When an O vacancy with added NH near the interface of amorphous HfO2 on amorphous InGa3Zn2O8 (0.2 Å into the amorphous HfO2 from interface 1) is calculated with HSE06 (remark: one site in one model; shallow levels aren't counted; the passivant doesn't stay bonded at the defect; includes a wider rearrangement of the stack; a more oxidized form may be more stable), the stable charge with the Fermi level at the VBM of amorphous InGa3Zn2O8 is 6 e.